DFT results

- NpSbTe (P4/nmm, tetragonal): DFT (LDA) mean density of states in a window of roughly ±0.2 eV centred on EF 2.843 states/eV per atom, spin polarization near EF 89.92 %, maximum local spin moment 3.641 Bohr magnetons
- Fe3CoMn2 (C2/m, monoclinic), biaxially strained by +1.6% in the (001) plane: DFT-HSE06 mean density of states in a window of roughly ±0.2 eV centred on EF 0.385 states/eV per atom, spin polarization near EF -46.78 %, maximum local spin moment 3.582 Bohr magnetons
- FePdS2 (P-6m2, hexagonal): PBEsol+SOC mean density of states in a window of roughly ±0.2 eV centred on EF 0.742 states/eV per atom, maximum local spin moment 1.951 Bohr magnetons, highest atom-resolved orbital moment mL in absolute value 0.041 Bohr magnetons
- ZrCu2Pb (P63/mmc, hexagonal), in the ZrCu2Sn lattice: OFR2 mean density of states in a window of roughly ±0.2 eV centred on EF 0.245 states/eV per atom
- Nb6AlSn (Pm-3, cubic): HSE03 mean density of states in a window of roughly ±0.2 eV centred on EF 1.102 states/eV per atom
- Zr3TiIn2C2 (P3m1): DFT-PBEsol mean density of states in a window of roughly ±0.2 eV centred on EF 0.291 states/eV per atom, modulus of rigidity (Hill average) 91.01 GPa, Hill-averaged Young's modulus 221.3 GPa, single-crystal elastic constant C11 269.4 GPa, single-crystal elastic constant C12 67.95 GPa, single-crystal elastic constant C13 64.53 GPa
- Sc5Co (C2/m): vdW-DF mean density of states in a window of roughly ±0.2 eV centred on EF 1.357 states/eV per atom
- Ru2Mo2Si3Ge (P4mm): DFT-r2SCAN mean density of states in a window of roughly ±0.2 eV centred on EF 0.604 states/eV per atom
- Hf2Ir2Zn (P4/mbm, tetragonal): MS0 mean density of states in a window of roughly ±0.2 eV centred on EF 0.650 states/eV per atom
- CoNiAg2 (P-6m2, hexagonal): DFT-HSE06 (remark: doubtful: the cell isn't fully relaxed) mean density of states in a window of roughly ±0.2 eV centred on EF 0.303 states/eV per atom, spin polarization near EF -18.26 %, maximum local spin moment 1.975 Bohr magnetons
- Fe2WCSn (P4/mmm, tetragonal), biaxially strained by +2% in the (001) plane: DFT (LDA) mean density of states in a window of roughly ±0.2 eV centred on EF 0.756 states/eV per atom, spin polarization near EF -34.39 %, maximum local spin moment 1.580 Bohr magnetons, element-resolved orbital moment for the most magnetic element 0.081 Bohr magnetons, strain energy 10.55 meV/atom, ⟨σ∥⟩ (tension positive) 7.959 GPa
- C40 TiSi2 (P6222), +1.5% uniaxial strain along [1-100], other dimensions held: v2-sregTM mean density of states in a window of roughly ±0.2 eV centred on EF 0.397 states/eV per atom
- Ti5IrGa2 (I4/mmm, tetragonal): DFT-PBEsol mean density of states in a window of roughly ±0.2 eV centred on EF 0.664 states/eV per atom, modulus of rigidity (Hill average) 68.68 GPa, Hill-averaged Young's modulus 179.2 GPa, single-crystal elastic constant C11 261.2 GPa, single-crystal elastic constant C12 95.71 GPa, single-crystal elastic constant C13 121.4 GPa
- CoNi3Cu2 (P3m1, trigonal): DFT-r2SCAN mean density of states in a window of roughly ±0.2 eV centred on EF 0.846 states/eV per atom, spin polarization near EF -64.12 %, maximum local spin moment 1.919 Bohr magnetons
- Ti5Ta (Amm2, orthorhombic): vdW-DF-C09 mean density of states in a window of roughly ±0.2 eV centred on EF 1.399 states/eV per atom
- Ag4Cu3Al (I4/mmm), +2.4% uniaxial strain along [001]: DFT-r2SCAN mean density of states in a window of roughly ±0.2 eV centred on EF 0.275 states/eV per atom, strain energy 1.692 meV/atom, uniaxial stress σ (positive in tension) 1.320 GPa
- Zr2Si (P4/nmm, tetragonal): DFT-r2SCAN mean density of states in a window of roughly ±0.2 eV centred on EF 0.630 states/eV per atom
- ScFeC2 (Amm2, orthorhombic), biaxially strained by +0.8% in the (001) plane: DFT-PBEsol mean density of states in a window of roughly ±0.2 eV centred on EF 0.549 states/eV per atom, Fermi-surface average of vF 2.266 10⁵ m/s, spin polarization near EF -26.42 %, maximum local spin moment 0.869 Bohr magnetons, E_MAE (easy axis > 0) 0.006 meV/atom, MAE per unit volume (positive for easy-axis anisotropy) 0.092 MJ/m³
- Ba2PbAl (R3m, rhombohedral): r2SCAN+D3(BJ) mean density of states in a window of roughly ±0.2 eV centred on EF 0.691 states/eV per atom, Fermi-surface average of vF 3.608 10⁵ m/s
- FeCo4AgGa2 (P4/mmm, tetragonal): DFT-PBEsol mean density of states in a window of roughly ±0.2 eV centred on EF 0.853 states/eV per atom, spin polarization near EF -42.79 %, maximum local spin moment 2.648 Bohr magnetons, E_MAE (easy axis > 0) -0.030 meV/atom, MAE per unit volume (positive for easy-axis anisotropy) -0.405 MJ/m³, element-resolved orbital moment for the most magnetic element 0.052 Bohr magnetons
- HfTiMo2Si4 (Pmm2, orthorhombic), pressure: 1.5 GPa: r2SCAN+rVV10 mean density of states in a window of roughly ±0.2 eV centred on EF 0.415 states/eV per atom
- Rh2Co3 (I4/mmm, tetragonal), pressure: 4 GPa: DFT-PBEsol mean density of states in a window of roughly ±0.2 eV centred on EF 1.323 states/eV per atom, spin polarization near EF -20.49 %, maximum local spin moment 1.632 Bohr magnetons, E_MAE (easy axis > 0) -0.084 meV/atom, MAE per unit volume (positive for easy-axis anisotropy) -1.159 MJ/m³, element-resolved orbital moment for the most magnetic element 0.063 Bohr magnetons
- L10 TiIr, under uniaxial strain of -1.6% in the [001] direction: DFT (LDA) mean density of states in a window of roughly ±0.2 eV centred on EF 1.011 states/eV per atom, Fermi-surface average of vF 4.140 10⁵ m/s
- Y2TaNbSi2 (P-4m2, tetragonal): SCAN mean density of states in a window of roughly ±0.2 eV centred on EF 0.972 states/eV per atom